Compound; Symmetry; System; Theory; Remark; Result; experiment
ZnSnO₃; C2/m, monoclinic; -; DFT (PBE); -; "lattice constant a 12.43 Å; lattice constant b 3.259 Å; lattice constant c 6.886 Å; density 5.803 g/cm³; mean distance to the nearest neighbour 1.999 Å; β of the conventional cell 107.7 °"; -
PbCd₂Zn₃Se₆; Cm, monoclinic; neutral Cd-site vacancy (VCd) (site 1 of 2), 36-atom supercell, elemental reference states; DFT (PBE); -; formation energy 2.74 eV; -
VBC; P-6m2, hexagonal; -; DFT (PBE); doubtful: it includes the strain energy of another functional's geometry; formation energy -0.15 eV per atom; -
Ga₅As₄Sb; Cm, monoclinic; neutral Ga-site vacancy (VGa) (site 3 of 5), calculated in a cell of 30 atoms; HSE03; doubtful; "net spin moment of the cell 0.000 μB; largest spin moment on one atom 0.000 μB"; -
MgMnS₂; Pm, monoclinic; neutral Mg-site vacancy (VMg), calculated in a cell of 32 atoms; DFT (PBE); doubtful: the moment doesn't fit the electron count, so bands are partly filled on this k-mesh; "net spin moment of the cell 1.224 μB; largest spin moment on one atom 4.183 μB"; -
Ga2Al3NP4; Cm; (010) surface, 5.6 Å film; DFT (PBE); doubtful: it includes the strain energy of another functional's geometry; surface energy 0.87 J/m²; -
Ge₂Si; Cm, monoclinic; neutral Si on the Ge site (SiGe) (next to 4 Ge), 30-site supercell, μ_Ge at the Ge-rich limit; SevenNet-l3i5 (machine-learned potential); -; formation energy 0.08 eV; -
CoNiB; Fmmm; neutral B vacancy, under -2.4% of biaxial strain in the (100) plane ({001} on the underlying tetragonal axes), 24-atom cell, from the pure elements; MACE-MPA-0 (machine-learned potential); -; formation energy 1.23 eV; -
Sc₄MgZnS₈; F-43m, cubic; neutral Zn self-interstitial (Znᵢ), 28-atom supercell, elemental reference states; AM05; doubtful: it includes the strain energy of another functional's geometry; formation energy 1.14 eV; -
MgSiO₃ ilmenite; -; (10-11) slab, 8.0 Å slab; PBE+D3(BJ); -; surface energy 2.22 J/m²; -
Sc₄S₃Se₃; -; neutral S-site vacancy (VS) (3-fold site) in a sheet, 20-atom supercell, elemental reference states; WC; doubtful: it includes the strain energy of another functional's geometry; formation energy 4.01 eV; -
orthorhombic MnP; Pnma, orthorhombic; -; MS2; -; net magnetic moment 0.73 μB per atom; saturation moment per atom 0.65 μB (single crystal, 0 K)
C40 NbSi₂; -; (0001) slab, 6.6 Å slab; DFT (LDA); doubtful: it includes the strain energy of another functional's geometry; surface energy 2.59 J/m²; -
Mo₂WS₃Se₃; -; 2D sheet; DFT (r2SCAN); doubtful; ionization potential 6.11 eV; -
GaAl₃N₄; P-43m, cubic; neutral Ga-site vacancy (VGa), 32-atom supercell, elemental reference states; DFT (PBE); doubtful: it includes the strain energy of another functional's geometry; formation energy 7.05 eV; -
Sn₂S₃Se; -; 2D sheet; rev-vdW-DF2; -; electron affinity 5.55 eV; -
W₃Mo; R-3m, rhombohedral; (0001) slab, 3.7 Å slab; EAM (force field); -; surface energy 2.88 J/m²; -
IrPt3Ag4; P-6m2; -; DFT (PBE); doubtful; "density of states within about 0.4 eV of the Fermi level 0.683 states/eV per atom; energy of mixing from IrAg and PtAg in the P-6m2 structure 25.99 meV/atom"; -
HfSn₂S₅Se; P3m1, trigonal; Sb-on-Se substitution (SbSe), substituted fraction x = 1/4; DFT (PBE); doubtful: it includes the strain energy of another functional's geometry; substitution energy 1.45 eV; -
ZnS; I-4m2, tetragonal; neutral S-site vacancy (VS), -1.2% biaxial (001) strain, 32-atom supercell, S-rich conditions; AM05; doubtful: it includes the strain energy of another functional's geometry; formation energy 3.97 eV; -
HfSiO; P4/nmm, tetragonal; (100) slab, 6.5 Å slab; DFT (PBE); doubtful; density of states within about 0.2 eV of the Fermi level 0.173 states/eV per atom; -
CsRb₃PbCl₆; R-3c, rhombohedral; -; DFT (PBE); -; "density 3.335 g/cm³; mean distance to the nearest neighbour 3.105 Å; lattice constant a 12.98 Å; lattice constant c 16.56 Å; mean distance from Cs to its 6 nearest neighbours 3.448 Å; mean distance from Rb to its 6 nearest neighbours 3.490 Å"; -
GaAlN₂; C222, orthorhombic; Pb-on-Al substitution (PbAl), -0.5% equibiaxial strain in (110) ∥ cubic {100}, replacing 1 in every 8; DFT (r2SCAN); doubtful: it includes the strain energy of another functional's geometry; substitution energy 6.64 eV; -
HfZr₂N₃; C2/m, monoclinic; O-on-N substitution (ON) (site 1 of 2), x_O = 5.56%; optB88-vdW; -; density of states within about 0.4 eV of the Fermi level 0.330 states/eV per atom; -
Na₄SSe; P4/mmm, tetragonal; (101) slab, 15.3 Å slab; DFT (PBEsol); -; ionization potential 4.01 eV; -
HfZrBr₇Cl; P1, triclinic; -; DFT (r2SCAN); doubtful: it includes the strain energy of another functional's geometry; energy of mixing from HfZrCl8 and HfZrBr8 in the P2 structure 0.420 meV/atom; -
WMo2; Fmmm; (100) surface, 7.8 Å film; DFT (r2SCAN); -; density of states within about 0.2 eV of the Fermi level 0.886 states/eV per atom; -
HfO₂; Pca2₁, orthorhombic; neutral O-site vacancy (VO) (3-fold site), 24-site supercell, μ_O at the O-rich limit; SevenNet-0 (machine-learned potential); -; formation energy 7.17 eV; -
Ge₃Si₅; Pmm2, orthorhombic; neutral Si on the Ge site (SiGe) (site 2 of 3), 32-site supercell, μ_Ge at the Ge-rich limit; DFT (PBEsol); -; formation energy -0.04 eV; -
δ′-Ti₂N; I4₁/amd, tetragonal; (110) slab, 5.8 Å slab; DFT (LDA); -; work function 2.89 eV; -
MgZn₅O₆; R3, rhombohedral; In-on-Zn substitution (InZn) (site 3 of 3), substituted fraction x = 1/10; DFT (PBE); -; "computed widest gap near the Fermi level 0.703 eV; computed gap between filled and empty levels 0.000 eV"; -
WMoSi4; C2/m; (100) surface, 3.9 Å film; MACE-MPA-0 (machine-learned potential); -; surface energy 2.16 J/m²; -